Simulation summary

TiVO4 (I41md), (100) surface / r2SCAN+U / adsorption energy of H -1.03 eV